Calculated properties

According to r2SCAN ΔSCF on r2SCAN+rVV10 geometries, a Cl atom (bonded to Mo, and to Hf of the surface; accepting an H bond from O) of intact adsorbed MoO2Cl2 on OH-terminated m-HfO$_2$(001) (7.6 bridging OH nm⁻²) (coverage 0.95 × 10¹⁴ cm⁻²) (remark: not checked against measurements) has a core-level Cl 2p3/2 binding-energy shift (relative to Cl bonded to Mo in gaseous MoO2Cl2) of -3.03 eV, an initial-state part of the Cl 2p3/2 shift (relative to Cl bonded to Mo in gaseous MoO2Cl2) of -1.70 eV and a final-state (screening) part of the Cl 2p3/2 shift (relative to Cl bonded to Mo in gaseous MoO2Cl2) of -1.33 eV.
According to RPBE ΔSCF on r2SCAN+rVV10 geometries, a Cl atom (in Cl4Ta; bonded to Ta, and to 2 Mo of the surface) of reacted TaCl5 (split into Cl4Ta (on Mo and O) and Cl (on Mo)) on Mo(110)-(2×1) with 0.5 ML of O in threefold hollow sites (coverage 0.89 × 10¹⁴ cm⁻²) (remark: not checked against measurements; other products may be lower) has a core-level Cl 2p3/2 binding-energy shift (relative to Cl bonded to Ta in gaseous TaCl5, a mean over 5 such atoms, after adding the adsorbate-free surface's work function) of -1.97 eV.
At the r2SCAN ΔSCF on r2SCAN+rVV10 geometries level, a Cl atom (bonded to 2 Zn of the surface; Cl-surface Zn 2.25 to 2.47 Å) of the adsorbed product of the step TiCl3* → TiCl2* + Cl* (earlier: TiCl4 dissociates at its bond to Cl) on pristine (10$\bar{1}$0)-oriented slab of wurtzite-phase ZnO (coverage 0.75 × 10¹⁴ cm⁻²) (remark: not checked against measurements; the product may have lower forms) shows a core-level Cl 2p3/2 binding-energy shift (relative to Cl bonded to Ti in gaseous TiCl4) of -1.48 eV, an initial-state part of the Cl 2p3/2 shift (relative to Cl bonded to Ti in gaseous TiCl4) of -0.33 eV and a final-state (screening) part of the Cl 2p3/2 shift (relative to Cl bonded to Ti in gaseous TiCl4) of -1.15 eV.
According to RPBE ΔSCF on r2SCAN+rVV10 geometries, a Cl atom (in Cl3Ti; bonded to Ti, and to Pd of the surface; one of 3 alike) of the adsorbed product of the step TiCl4 → TiCl3* + Cl* on pristine Pd(111) (coverage 0.95 × 10¹⁴ cm⁻²) (remark: not checked against measurements; the product may have lower forms) has a core-level Cl 2p3/2 binding-energy shift (relative to Cl bonded to Ti in gaseous TiCl4, after adding the adsorbate-free surface's work function) of -2.67 eV.
According to r2SCAN ΔSCF on r2SCAN+rVV10 geometries, a Cl atom (in Cl3Si; bonded to Si; one of 3 alike) of the adsorbed product of the step SiCl3* → SiCl2* + Cl* (earlier: Si2Cl6 dissociates at its bond to SiCl3; SiCl3 = trichlorosilyl) on unpassivated germanium (100) in the p(2×2) tilted-dimer structure (coverage 0.78 × 10¹⁴ cm⁻²) (remark: not checked against measurements; the product may have lower forms) has a core-level Cl 2p3/2 binding-energy shift (relative to Cl bonded to Si in gaseous Si2Cl6) of -2.03 eV, an initial-state part of the Cl 2p3/2 shift (relative to Cl bonded to Si in gaseous Si2Cl6) of -0.33 eV and a final-state (screening) part of the Cl 2p3/2 shift (relative to Cl bonded to Si in gaseous Si2Cl6) of -1.70 eV.
At the RPBE ΔSCF on r2SCAN+rVV10 geometries level, a Cl atom (in Cl2MoO; bonded to Mo, and to Ir of the surface) of the adsorbed product of the step MoO2Cl2 → MoOCl2* + O* on pristine Ir(111) (coverage 0.98 × 10¹⁴ cm⁻²) (remark: not checked against measurements; the product may have lower forms) shows a core-level Cl 2p3/2 binding-energy shift (relative to Cl bonded to Mo in gaseous MoO2Cl2, after adding the adsorbate-free surface's work function) of -2.39 eV.
According to r2SCAN ΔSCF on r2SCAN+rVV10 geometries, a Cl atom (bonded to Al; accepting 2 H bonds from N) of intact adsorbed AlMe2Cl on β-Si3N4(10-10) with 4.5 NH2 and 4.5 NH per nm² (coverage 0.76 per nm²) (remark: not checked against measurements) has a core-level Cl 2p3/2 binding-energy shift (relative to Cl bonded to Al in gaseous AlMe2Cl) of -2.16 eV, an initial-state part of the Cl 2p3/2 shift (relative to Cl bonded to Al in gaseous AlMe2Cl) of -0.97 eV and a final-state (screening) part of the Cl 2p3/2 shift (relative to Cl bonded to Al in gaseous AlMe2Cl) of -1.19 eV.
At the r2SCAN ΔSCF on r2SCAN+rVV10 geometries level, a Cl atom (bonded to 3 Ta of the surface) of reacted SiMe3Cl (split into C3H9Si (on Ta) and Cl (on Ta)) on pristine Ta(110) (coverage 0.81 × 10¹⁴ cm⁻²) (remark: not checked against measurements; other products may be lower) shows a core-level Cl 2p3/2 binding-energy shift (relative to Cl bonded to Si in gaseous SiMe3Cl, after adding the adsorbate-free surface's work function) of -0.63 eV, an initial-state part of the Cl 2p3/2 shift (relative to Cl bonded to Si in gaseous SiMe3Cl, after adding the adsorbate-free surface's work function) of 2.52 eV and a final-state (screening) part of the Cl 2p3/2 shift (relative to Cl bonded to Si in gaseous SiMe3Cl, after adding the adsorbate-free surface's work function) of -3.15 eV.
According to RPBE ΔSCF on r2SCAN+rVV10 geometries, a Cl atom (bonded to Nb) of intact adsorbed NbCl5 on clean RuAl(110) (coverage 1.00 × 10¹⁴ cm⁻²) (remark: not checked against measurements; at best metastable, as a reacted form is lower; a charge-transfer final state, so the main line may lie higher) has a core-level Cl 2p3/2 binding-energy shift (relative to Cl bonded to Nb in gaseous NbCl5, a mean over 5 such atoms, after adding the adsorbate-free surface's work function) of -3.78 eV.
At the r2SCAN ΔSCF on r2SCAN+rVV10 geometries level, a Cl atom (in Cl5W; bonded to W; Cl-W 2.27 Å; one of 2 alike) of reacted WCl6 (split into Cl5W (on O and Zr) and Cl (on Zr)) on clean ($\bar{1}$11)-oriented monoclinic ZrO$_2$ surface (coverage 0.75 × 10¹⁴ cm⁻²) (remark: not checked against measurements; other products may be lower; less sure, as electrons probably drifted into a level that the hole pulls down) shows a core-level Cl 2p3/2 binding-energy shift (relative to Cl bonded to W in gaseous WCl6) of -1.07 eV and a final-state (screening) part of the Cl 2p3/2 shift (relative to Cl bonded to W in gaseous WCl6) of -1.10 eV.
At the r2SCAN ΔSCF on r2SCAN+rVV10 geometries level, a Cl atom (in ClMoO2; bonded to Mo) of the adsorbed product of the step MoO2Cl2 → MoO2Cl* + Cl* on clean cubic TaN(100) in a distorted geometry (coverage 0.65 × 10¹⁴ cm⁻²) (remark: not checked against measurements; the thin slab distorts; the surface is metastable, as it has a lower form; the program warned about the relaxation's electronic state; the slab is probably too thin, so it may be 0.4 eV off; the product may have lower forms) shows a core-level Cl 2p3/2 binding-energy shift (relative to Cl bonded to Mo in gaseous MoO2Cl2, after adding the adsorbate-free surface's work function) of -5.12 eV, an initial-state part of the Cl 2p3/2 shift (relative to Cl bonded to Mo in gaseous MoO2Cl2, after adding the adsorbate-free surface's work function) of -2.70 eV and a final-state (screening) part of the Cl 2p3/2 shift (relative to Cl bonded to Mo in gaseous MoO2Cl2, after adding the adsorbate-free surface's work function) of -2.42 eV.
According to r2SCAN ΔSCF on r2SCAN+rVV10 geometries, a Cl atom (bonded to Ti of the surface) of the adsorbed product of the step BCl3 → BCl2* + Cl* on clean TiN(100) (coverage 0.86 × 10¹⁴ cm⁻²) (remark: not checked against measurements; the product may have lower forms) has a core-level Cl 2p3/2 binding-energy shift (relative to Cl bonded to B in gaseous BCl3, after adding the adsorbate-free surface's work function) of -6.14 eV, an initial-state part of the Cl 2p3/2 shift (relative to Cl bonded to B in gaseous BCl3, after adding the adsorbate-free surface's work function) of -3.42 eV and a final-state (screening) part of the Cl 2p3/2 shift (relative to Cl bonded to B in gaseous BCl3, after adding the adsorbate-free surface's work function) of -2.72 eV.
According to PBEsol ΔSCF on r2SCAN+rVV10 geometries, a Cl atom (in Cl5Si2; bonded to Si; one of 5 alike) of reacted Si2Cl6 (split into Cl5Si2 (on P) and Cl (on In)) on clean InP(110) (coverage 0.68 × 10¹⁴ cm⁻²) (remark: not checked against measurements; other products may be lower) has a core-level Cl 2p3/2 binding-energy shift (relative to Cl bonded to Si in gaseous Si2Cl6) of -1.61 eV.
At the PBEsol ΔSCF on r2SCAN+rVV10 geometries level, a Cl atom (bonded to Hf, and to Ru of the surface; one of 2 alike) of intact adsorbed HfCp2Cl2 on pristine Ru(0001) (coverage 0.99 × 10¹⁴ cm⁻²) (remark: not checked against measurements; partly dissociated, with a bond stretched by over 18%) shows a core-level Cl 2p3/2 binding-energy shift (relative to Cl bonded to Hf in gaseous HfCp2Cl2, after adding the adsorbate-free surface's work function) of -0.27 eV.
According to HSE06 ΔSCF on r2SCAN+rVV10 geometries, a Cl atom (bonded to Ga of the surface; accepting an H bond from O) of reacted HCl (split into Cl (on Ga) and H (on O)) on adsorbate-free β-Ga$_2$O$_3$(010) (coverage 0.73 × 10¹⁴ cm⁻²) (remark: not checked against measurements; the surface is metastable, as it has a lower form; other products may be lower) has a core-level Cl 2p3/2 binding-energy shift (relative to Cl bonded to H in gaseous HCl) of -2.81 eV.
At the all-electron r2SCAN ΔSCF on r2SCAN+rVV10 geometries level, a Cl atom (bonded to P; one of 3 alike) of gaseous phosphorus trichloride (PCl3) (isolated-molecule calculation) shows a core-level Cl 2p3/2 binding-energy shift (relative to Cl bonded to H in gaseous HCl) of -0.97 eV.
At the RPBE ΔSCF on r2SCAN+rVV10 geometries level, a Cl atom (bonded to Mo, and to Rh of the surface; one of 2 alike) of intact adsorbed MoCl5 on pristine Rh(111) (coverage 1.01 × 10¹⁴ cm⁻²) (remark: not checked against measurements; includes a rearrangement of the slab) shows a core-level Cl 2p3/2 binding-energy shift (relative to Cl bonded to H in gaseous HCl, after adding the adsorbate-free surface's work function) of -3.96 eV.
At the r2SCAN ΔSCF on r2SCAN+rVV10 geometries level, a Cl atom (in Cl4W; bonded to W, and to Cu of the surface; one of 3 alike) of the adsorbed product of the step WCl5 → WCl4* + Cl* on pristine Cu(111) (coverage 1.14 × 10¹⁴ cm⁻²) (remark: not checked against measurements; may be in another magnetic state; the product may have lower forms) shows a core-level Cl 2p3/2 binding-energy shift (relative to Cl bonded to H in gaseous HCl, after adding the adsorbate-free surface's work function) of -4.44 eV, an initial-state part of the Cl 2p3/2 shift (relative to Cl bonded to H in gaseous HCl, after adding the adsorbate-free surface's work function) of 0.42 eV and a final-state (screening) part of the Cl 2p3/2 shift (relative to Cl bonded to H in gaseous HCl, after adding the adsorbate-free surface's work function) of -4.86 eV.
According to HSE06 ΔSCF on r2SCAN+rVV10 geometries, a Cl atom (bonded to Si of the surface) of reacted ZrCl4 (split into Cl3FZr (with F from the slab, on F) and Cl (on Si)) on Si(111), with one F on each top Si atom (coverage 0.87 per nm²) (remark: not checked against measurements; an idealized termination; other products may be lower) has a core-level Cl 2p3/2 binding-energy shift (relative to Cl bonded to Zr in gaseous ZrCl4) of -0.59 eV.
At the PBEsol ΔSCF on r2SCAN+rVV10 geometries level, a Cl atom (bonded to Al, and to Si of the surface) of intact adsorbed AlMe2Cl on pristine Si$_{0.5}$Ge$_{0.5}$(100) with buckled dimers in a p(2×2) arrangement (coverage 0.82 × 10¹⁴ cm⁻²) (remark: not checked against measurements; one random arrangement of the alloy; at best metastable, as a reacted form is lower) shows a core-level Cl 2p3/2 binding-energy shift (relative to Cl bonded to Al in gaseous AlMe2Cl) of -0.98 eV.
At the RPBE ΔSCF on r2SCAN+rVV10 geometries level, a Cl atom (in Cl2MoO; bonded to Mo, and to Si of the surface) of reacted MoOCl4 (split into Cl2MoO (on Co and Si), Cl (on Si) and Cl (on Co and Si)) on CoSi$_2$(111) (bare, Si-Co-Si termination) (coverage 0.91 × 10¹⁴ cm⁻²) (remark: not checked against measurements; other products may be lower) shows a core-level Cl 2p3/2 binding-energy shift (relative to Cl bonded to Mo in gaseous MoOCl4, after adding the adsorbate-free surface's work function) of -2.18 eV.
At the PBEsol ΔSCF on r2SCAN+rVV10 geometries level, a Cl atom (bonded to Ga of the surface) of reacted SiHCl3 (split into Cl2HSi (on Ga and N) and Cl (on Ga)) on clean GaN(10$\bar{1}$0) (coverage 1.01 × 10¹⁴ cm⁻²) (remark: not checked against measurements; other products may be lower) shows a core-level Cl 2p3/2 binding-energy shift (relative to Cl bonded to Si in gaseous SiHCl3) of -3.02 eV.
According to HSE06 ΔSCF on r2SCAN+rVV10 geometries, a Cl atom (bonded to Ta, and to Zn of the surface) of intact adsorbed TaCl5 on InGaZnO$_4$ (amorphous, 6.9 surface OH per nm²) (coverage 0.86 × 10¹⁴ cm⁻²) (remark: not checked against measurements; one small patch, and a learned potential made the glass; the surface is metastable, as it has a lower form; at best metastable, as a reacted form is lower; a bond of the surface opens) has a core-level Cl 2p3/2 binding-energy shift (relative to Cl bonded to Ta in gaseous TaCl5, a mean over 5 such atoms) of -2.25 eV.
According to RPBE ΔSCF on r2SCAN+rVV10 geometries, a Cl atom (bonded to 3 Co of the surface; one of 4 alike) of reacted SnCl4 (split into Sn (on Co) and 4 × Cl (on Co)) on pristine Co(0001) (coverage 1.19 × 10¹⁴ cm⁻²) (remark: not checked against measurements; other products may be lower) has a core-level Cl 2p3/2 binding-energy shift (relative to Cl bonded to Sn in gaseous SnCl4, after adding the adsorbate-free surface's work function) of -2.70 eV.
According to r2SCAN ΔSCF on r2SCAN+rVV10 geometries, a Cl atom (in Cl2HSi; bonded to Si) of reacted SiHCl3 (split into Cl2HSi (on Al) and Cl (on Al)) on pristine Al(111) (coverage 0.91 × 10¹⁴ cm⁻²) (remark: not checked against measurements; other products may be lower) has a core-level Cl 2p3/2 binding-energy shift (relative to Cl bonded to Si in gaseous SiHCl3, after adding the adsorbate-free surface's work function) of -3.21 eV, an initial-state part of the Cl 2p3/2 shift (relative to Cl bonded to Si in gaseous SiHCl3, after adding the adsorbate-free surface's work function) of -0.89 eV and a final-state (screening) part of the Cl 2p3/2 shift (relative to Cl bonded to Si in gaseous SiHCl3, after adding the adsorbate-free surface's work function) of -2.32 eV.
According to HSE06 ΔSCF on r2SCAN+rVV10 geometries, a Cl atom (in AlCl2; bonded to Al; accepting an H bond from O; one of 2 alike) of the adsorbed product of the step O-H* + AlCl3 → O-AlCl2* + HCl on hydroxylated anatase TiO$_2$(001) surface (4.7 terminal OH/nm²) (coverage 0.78 × 10¹⁴ cm⁻²) (remark: not checked against measurements; the real surface's full reconstruction is left out; the product may have lower forms) has a core-level Cl 2p3/2 binding-energy shift (relative to Cl bonded to Al in gaseous AlCl3) of -2.00 eV.
At the r2SCAN ΔSCF on r2SCAN+rVV10 geometries level, a Cl atom (bonded to 2 In of the surface) of reacted BCl3 (split into BCl2 (on O) and Cl (on In)) on clean bixbyite In$_2$O$_3$(111) surface (coverage 0.56 × 10¹⁴ cm⁻²) (remark: not checked against measurements; other products may be lower) shows a core-level Cl 2p3/2 binding-energy shift (relative to Cl bonded to B in gaseous BCl3) of -3.36 eV, an initial-state part of the Cl 2p3/2 shift (relative to Cl bonded to B in gaseous BCl3) of -1.28 eV and a final-state (screening) part of the Cl 2p3/2 shift (relative to Cl bonded to B in gaseous BCl3) of -2.08 eV.
At the HSE06 ΔSCF on r2SCAN+rVV10 geometries level, a Cl atom (bonded to Zr; 1.7 Å above the adsorbate-free surface's top heavy atom) of intact adsorbed ZrCl4 on bare amorphous Al2O3 (coverage 0.90 per nm²) (remark: not checked against measurements; one small patch, and a learned potential made the glass; at best metastable, as a reacted form is lower) shows a core-level Cl 2p3/2 binding-energy shift (relative to Cl bonded to Zr in gaseous ZrCl4) of -1.31 eV.
At the r2SCAN ΔSCF on r2SCAN+rVV10 geometries level, a Cl atom (in Cl2H2O2V; bonded to V) of the adsorbed product of the step O-VOCl2* + H2O → O-VCl2(OH)2* (earlier: VOCl3 binds at O-H and loses Cl as HCl) on hydroxylated α-cristobalite SiO$_2$(101) (single silanols, 4.9 OH/nm²) (coverage 0.61 × 10¹⁴ cm⁻²) (remark: not checked against measurements; the product may have lower forms) shows a core-level Cl 2p3/2 binding-energy shift (relative to Cl bonded to V in gaseous VOCl3) of -1.04 eV, an initial-state part of the Cl 2p3/2 shift (relative to Cl bonded to V in gaseous VOCl3) of -0.17 eV and a final-state (screening) part of the Cl 2p3/2 shift (relative to Cl bonded to V in gaseous VOCl3) of -0.87 eV.
According to r2SCAN ΔSCF on r2SCAN+rVV10 geometries, a Cl atom (in Cl4Si2; bonded to Si, and to La of the surface; one of 2 alike) of reacted Si2Cl6 (split into Cl4Si2 (on La and O) and 2 × Cl (on La)) on bare hexagonal La$_2$O$_3$(0001) surface (coverage 0.83 × 10¹⁴ cm⁻²) (remark: not checked against measurements; other products may be lower; a little less sure, as it converged slowly) has a core-level Cl 2p3/2 binding-energy shift (relative to Cl bonded to Si in gaseous Si2Cl6) of -2.23 eV and a final-state (screening) part of the Cl 2p3/2 shift (relative to Cl bonded to Si in gaseous Si2Cl6) of -1.11 eV.
According to PBEsol ΔSCF on r2SCAN+rVV10 geometries, a Cl atom (bonded to Mg of the surface) of the adsorbed product of the step TiCl4 → TiCl3* + Cl* on bare MgO(100) (coverage 0.71 per nm²) (remark: not checked against measurements; the product may have lower forms) has a core-level Cl 2p3/2 binding-energy shift (relative to Cl bonded to Ti in gaseous TiCl4) of -5.04 eV.
At the RPBE ΔSCF on r2SCAN+rVV10 geometries level, a Cl atom (in Cl4W; bonded to W, and to Pt of the surface) of the adsorbed product of the step WCl5 → WCl4* + Cl* on bare Pt(111) (coverage 0.94 per nm²) (remark: not checked against measurements; the program warned about the relaxation's electronic state; the product may have lower forms) shows a core-level Cl 2p3/2 binding-energy shift (relative to Cl bonded to H in gaseous HCl, after adding the adsorbate-free surface's work function) of -3.98 eV.